Calculated properties

Compound; Symmetry; System; Theory; Remark; Result
wurtzite GaN; P63mc; Cd on Ga's site next to a vacancy of N, in its lowest form at each charge; HSE06; not checked against measurements; "change in formation energy at a hydrostatic volume change of -1.5% (charge +2, Fermi level at the valence band top) 278 meV; change in formation energy at a hydrostatic volume change of +1.5% (charge +2, Fermi level at the valence band top) -282 meV; change in formation energy at -2% biaxial strain in the (001) plane (charge +2, Fermi level at the valence band top) 622 meV; change in formation energy at +2% biaxial strain in the (001) plane (charge +2, Fermi level at the valence band top) -452 meV; change in formation energy at -1% strain under uniaxial stress along [100] in the most favourable orientation (charge +2, Fermi level at the valence band top) 169 meV; change in formation energy at +1% strain under uniaxial stress along [100] in the most favourable orientation (charge +2, Fermi level at the valence band top) -82 meV"
monoclinic HfO2; P21/c; Ba on Hf's site next to W on Hf's site, in its lowest form at each charge; HSE06; not checked against measurements; "change in formation energy at a hydrostatic volume change of -1.5% (charge 0) 308 meV; change in formation energy at a hydrostatic volume change of +1.5% (charge 0) -337 meV; change in formation energy at -2% biaxial strain in the (001) plane (charge 0) 403 meV; change in formation energy at +2% biaxial strain in the (001) plane (charge 0) -579 meV; change in formation energy at -1% strain under uniaxial stress along [100] (charge 0) 112 meV; change in formation energy at +1% strain under uniaxial stress along [100] (charge 0) -129 meV"